First-principles data

When Ag3PdGaO4 (space group P21/m) is calculated with r2SCAN meta-GGA (remark: the magnetic order is undecided), the maximum local moment m_max is 0.28 Bohr magnetons, the net magnetization is 0.01 T, the absolute DOS spin polarization at E_F is 32 % and the energy advantage of parallel spin alignment over the best alternative arrangement is 0.0 meV per magnetic atom.
When Cr₂Mo₄O₉ (space group P3̄c1) is calculated with HSE06 hybrid DFT, the net spin moment is 0.00 μB per atom.
When CuGeTe₂ (space group I4̄2d) is calculated with r2SCAN meta-GGA, the heat of formation is 0.01 eV per atom.
In the lab, Zr3Si (P42/n) shows a formation enthalpy of -52 kcal/mol (single crystal, 298.15 K). We ran r2SCAN meta-GGA on Zr₃Si (space group P4₂/n) (ISPIN = 1) and found that its heat of formation is -0.60 eV per atom.
When TiMn₃RuP₄ (space group C2/m) is calculated with r²SCAN+rVV10, the heat of formation is -0.69 eV per atom.
We ran r2SCAN meta-GGA on LiZnAs (space group P4/nmm) and found that its net spin moment is 0.00 μB per atom.
When V₃PdSb₃ (space group P3₁12) is calculated with r²SCAN+rVV10, the mass per unit volume is 7.66 g/cm^3, the atomization energy per atom is 4.19 eV per atom and the density of states at the Fermi level is 0.704 per eV per atom.
When CrCoIrPdPtZn3 (space group P4mm) is calculated with r2SCAN meta-GGA, the maximum local moment m_max is 2.68 Bohr magnetons, the net magnetization is 0.00 T, the absolute DOS spin polarization at E_F is 0.00 % and the energy advantage of parallel spin alignment over the best alternative arrangement is -51.2 meV per magnetic atom.